Computed values

Calculations on YNiS₃ (space group Pnma) with r2SCAN yield a theoretical Eg of 0.00 eV.